Computed values

r2SCAN on HSE06 geometries run on HfSiO4 (I41/amd), F on O's site next to Si on Hf's site, charge +2, spin 1/2, about C1 symmetry, nucleus: Si with 5 O at 1.69 to 1.93 Å and 1 Si at 2.52 Å, part of the defect, 3.15 Å from the atom with the most spin (remark: the isotropic part lacks core polarization) finished: isotropic part of the ²⁹Si hyperfine tensor = 1.51 MHz, ²⁹Si anisotropic HFCC A_aniso (A∥ = A_iso + 2A_aniso) = -0.32 MHz
PBEsol on HSE06 geometries run on monoclinic HfO2, Ba-F pair (Ba_Hf–F_i), charge 0, spin 1/2, about C1 symmetry, nucleus: Ba with 1 F at 2.40 Å and 7 O at 2.41 to 2.70 Å, part of the defect, 2.43 Å from the atom with the most spin (remark: a lower, rearranged state exists) finished: ¹³⁷Ba quadrupole coupling constant CQ = 78.9 MHz, integrated spin magnetization in the atom's Voronoi volume = 0.041 electrons
HSE06 on r2SCAN geometries run on amorphous ternary oxide containing indium and zinc in a mole ratio of 2 to 1, O atom (bonded to 2 In and 2 Zn at 1.95 to 2.20 Å), defect-free, quenched sample 5 (remark: such values missed their lab check; a learned potential made the glass) finished: ¹⁷O quadrupole coupling C_Q (eQV_zz/h) = -2.08 MHz
HSE06 hybrid DFT run on V_O defect in the vicinity of the interface between a-Al2O3 and the (11-20) surface of ZnO, 1.3 Å into the amorphous Al2O3 from interface 2, at a site bonded to 2 Al + 1 Zn (remark: one site in one model) finished: total spin magnetization in charge state +2 = 0.00 μ_B, d_min(Al-Zn) across the vacancy, q = +2 = 3.21 Å
r2SCAN+rVV10 run on substrate-free Hf0.5Zr0.5O2 film 6 cation layers thick, cut parallel to the (111) plane of the monoclinic P21/c crystal, Hf and Zr in alternate planes, bare, doped with 1 La for Hf and 1 interstitial H per 49 Å² cell, dopants in the middle layers (remark: not checked against measurements; the k-mesh can miss a band edge) finished: E_vac − E_VBM at the surface with the higher E_vac = 7.12 eV, ionization energy of the surface with the lower vacuum level = 7.08 eV, electron affinity of the surface with the higher vacuum level = 2.94 eV, electron affinity of the surface with the lower vacuum level = 2.90 eV, calculated electronic band gap (counting any surface states) = 4.2 eV
r2SCAN meta-GGA run on wurtzite GaN, Al-Be pair (Al_Ga–Be_Ga), charge 0, Cs symmetry, local vibrational mode: the 4th highest of 8, in a phonon gap finished: kinetic energy distribution (KED) fraction for the more strongly contributing of 2 N atoms located 1.72 Å from the defect Be = 0.27, kinetic energy distribution (KED) fraction for the Be atom in the defect = 0.23, modal KE fraction (N neighbour, 1.73 Å from defect Be) = 0.17, proportion of the vibrational mode's kinetic energy carried by an N neighbour 1.72 Å away from the Be of the defect (lesser share of 2 such neighbours) = 0.07, modal KE fraction (N neighbour, 1.88 Å from defect Al) = 0.03, angle between the c axis and the displacement of the defect Be atom = 80 degrees
HSE06 hybrid DFT run on interstitial H near the HfO2–InAs(001) interface (In-terminated InAs), 7.1 Å into the InAs from interface 2, the lower cation-terminated (001) face of InAs against HfO2, bonded to 1 As at charge +1, bonded to 1 In at charge -1 (remark: one site in one model; one charge is only metastable; its depth differs with its charge; this method missed its lab check; includes rebonding) finished: configuration-coordinate difference ΔQ between the +1 and -1 charge states = 12.7 amu^½ Å
r2SCAN ΔSCF on r2SCAN+rVV10 geometries run on La2O3(0001) (hexagonal, hydroxylated, 10.0 OH/nm²), Cl atom (in Cl2HSi; bonded to Si; accepting an H bond from O; one of 2 alike) of reacted SiHCl3 (split into Cl2HSi (on O) and Cl (on La)), coverage 0.83 per nm² (remark: not checked against measurements; one of several forms of this termination; the surface is metastable, as it has a lower form; other products may be lower) finished: Cl 2p3/2 CLS in the initial-state approximation, relative to Cl bonded to Si in isolated SiHCl3 molecules = -1.50 eV
r2SCAN + defect scattering theory run on Al (No. 225), O-vacancy pair (O_i–V_Al) finished: residual resistivity per atomic percent in the dilute limit = 4.30 μΩ cm per at.%
r2SCAN meta-GGA run on amorphous 5:1:6 indium-gallium-zinc oxide, Zn atom (bonded to 4 O; 2.83 Å from the defect) at an O vacancy holding two H (charge 0; as one H on metal and a hydroxyl; the missing O was bonded to 2 In and 1 Ga; nearest metals Ga at 1.9 Å, In at 2.3 Å, In at 2.5 Å, Zn at 3.2 Å and Zn at 3.8 Å) (remark: not checked against measurements; a learned potential made the glass; it may ionize in a larger cell; with the core hole its sign may differ) finished: Zn 1s XPS binding energy shift (initial-state approximation) referenced to the mean of all Zn sites in the defect-free film = 0.27 eV, initial-state zinc 1s core-electron binding energy minus that of the same atom without the defect = 0.05 eV
r2SCAN+rVV10 run on clean Cu2O(111), reaction Cu* + HCl(g) + NH3(g) → Cu vacancy holding 1 H + CuCl(NH3)(g) at a top Cu atom (originally bonded to 1 O), 1.24 nm² cell (remark: not checked against measurements; its electronic state is in doubt) finished: overall energy of reaction per atom etched = -0.42 eV
harmonic transition-state theory on RPBE//rev-vdW-DF2 run on reaction Ir(C2H4)2(acac)* → Ir(CH3C(O)CC(CH3)O)(C2H4)2* + H* on Ir(211) precovered with 7.7 CO per nm², 1.82 nm² cell, acac: acetylacetonate (remark: may be too fast, as any rise to the separated fragments isn't counted) finished: log10(sr) at 300 °C, with sr the reactive sticking coefficient without blocking by the layer = -45.0
LAK on r2SCAN geometries run on amorphous 1:1:4 indium-gallium-zinc oxide, Zn atom (bonded to 4 O; 3.83 Å from the defect) at an O vacancy holding one H (charge +1; as H on metal; the missing O was bonded to 2 In and 2 Zn; nearest metals In at 1.9 Å, Zn at 2.0 Å, Zn at 2.2 Å, In at 3.0 Å and Ga at 3.0 Å) (remark: such values missed their lab check; a learned potential made the glass) finished: ⁶⁷Zn quadrupole coupling C_Q (eQV_zz/h) = 21.9 MHz
HSE06 hybrid DFT run on wurtzite ZnO, In-vacancy pair (In_Zn–V_Zn), in its lowest form at each charge (remark: not checked against measurements) finished: defect level E(0/-1) − Ev, hydrostatic strain with ΔV/V₀ = -1.5% = 0.824 eV, defect level E(0/-1) − Ev, hydrostatic strain with ΔV/V₀ = +1.5% = 0.882 eV, (0/-1) charge transition level above the VBM at -2% biaxial strain in the (001) plane = 0.847 eV, (0/-1) charge transition level above the VBM at +2% biaxial strain in the (001) plane = 0.866 eV, ε(0/-1) − E_VBM for the lowest-energy orientation under [100] uniaxial stress at -1% strain = 0.841 eV, ε(0/-1) − E_VBM for the lowest-energy orientation under [100] uniaxial stress at +1% strain = 0.843 eV
r2SCAN+rVV10 run on amorphous InGaZnO4 with a surface OH density of 6.9 nm⁻², C atom (in C4H11O3Si; bonded to 3 H and C; one of 2 alike) of the adsorbed product of the step O-Si(OEt)3* + H2O → O-Si(OH)(OEt)2* + EtOH (earlier: Si(OEt)4 binds at O-H and loses OEt as EtOH), coverage 0.86 per nm² (remark: one small patch, and a learned potential made the glass; the surface is metastable, as it has a lower form; the product may have lower forms) finished: length of the C–H bond = 1.09 Å, interatomic distance between bonded C atoms = 1.52 Å, z coordinate relative to the highest non-hydrogen atom of the slab without adsorbate = 0.8 Å
PBEsol on r2SCAN+rVV10 geometries run on orthorhombic (Pca2_1) Hf0.5Zr0.5O2(001) ferroelectric capacitor with O-terminated IrO2(100) electrodes at zero bias, 8 cation planes thick, ordered alloy, rutile IrO2 strained to fit the film, abrupt single-domain model, polarization counted from cubic fluorite, with 1/2 O added for each outermost cation at its top interface, polarized toward the top interface (remark: not checked against measurements; an electrode reconstructed; the reference film became distorted at an interface; includes any change in the interface's reconstruction) finished: uncorrected change in energy on oxygen uptake by the stoichiometric interface, with O2 at 0 K as reference = -0.95 eV per O added
DFT (PBEsol) run on single Mo atom adsorbed on monolayer 1T-PtSe2 (remark: the same calculation in r2SCAN+rVV10 missed its lab check on barriers; the adatom is metastable, as it's lower once it enters or rearranges the surface; it may sink or react before it hops; assumes that the spin changes freely along the path) finished: Ed (hopping, easiest direction) = 1.089 eV
rev-vdW-DF2 run on atomic Cl on NiSi2(111), Si termination, precovered by 9.5 Cl per nm², 1.15 nm² cell (remark: the surface itself rearranges) finished: q_Bader(ads) = -0.62 e, ΔWF on adsorption = -0.04 eV, ω_max of the adsorbate (harmonic) = 296 cm⁻¹
r2SCAN meta-GGA run on zinc-blende ZnSe (No. 216), Sr replacing Zn (Sr_Zn) (remark: this charge state isn't settled) finished: d_min(Sr–Se), q = +1 = 2.83 Å, off-center distance of the Sr dopant, charge state +1 = 0.91 Å
r2SCAN on r2SCAN+rVV10 geometries run on amorphous Al2O3 with a surface OH density of 7.2 nm⁻², surface O atom (bonded to 3 Al; accepting an H bond from O; 2.9 Å below the adsorbate-free surface's top heavy atom) beside the adsorbed product of the step O-H* + TiCl4 → O-TiCl3* + HCl, coverage 0.90 per nm² (remark: one small patch, and a learned potential made the glass; the surface is metastable, as it has a lower form; the product may have lower forms) finished: Bader atomic charge q(O) in the electronic ground state = -1.63 e, q_Bader(O) with the core hole (hole charge included) = -0.94 e
r2SCAN-D4//ωB97X-D3(BJ) run on gas-phase removal of the THF ligand from Co(CO)(NO)(thf) to give bare Co(CO)(NO), thf: tetrahydrofuran (remark: not checked against measurements) finished: BDE at 0 K = 1.20 eV
G0W0@ωB97X-D3(BJ)//ωB97X-D3(BJ) run on gaseous W(PF3)2, name: bis(trifluorophosphine)tungsten (remark: not checked against measurements) finished: negative of the energy of occupied level 13 relative to vacuum, counted from the highest, degenerate levels grouped = 18.7 eV, negative of the energy of occupied level 14 relative to vacuum, counted from the highest, degenerate levels grouped = 18.9 eV, negative of the energy of occupied level 15 relative to vacuum, counted from the highest, degenerate levels grouped = 21.9 eV, negative of the energy of occupied level 16 relative to vacuum, counted from the highest, degenerate levels grouped = 37.5 eV, negative of the energy of occupied level 17 relative to vacuum, counted from the highest, degenerate levels grouped = 39.0 eV
DFT (PBEsol) run on amorphous SiO2 with 4.1 OH per nm², band of the Mo-Cl stretch of Cl bonded to Mo (mixed with the Mo-O stretch of OH bonded to Mo and Si; 2 modes per cell) at the reacting site before the step O-H* + O-MoCl4* → (O)2MoCl3* + HCl (earlier: MoCl5 binds at O-H and loses Cl as HCl), 1.5 nm² cell (remark: such values missed their lab check in r2SCAN+rVV10; one small patch, and a learned potential made the glass; less sure, as it couples to atoms that were held) finished: intensity-weighted harmonic frequency ΣI_iω_i/ΣI_i = 429 cm⁻¹
binary-encounter-Bethe (BEB) theory on G0W0 levels//ωB97X-D3(BJ) run on gaseous ReCl3, name: rhenium trichloride (remark: not checked against measurements) finished: total electron ionization cross section at 10 eV = 0.0880 Å², total electron ionization cross section at 12 eV = 0.505 Å², total electron ionization cross section at 15 eV = 2.57 Å², total electron ionization cross section at 20 eV = 6.58 Å², total electron ionization cross section at 30 eV = 11.5 Å², total electron ionization cross section at 50 eV = 15.2 Å²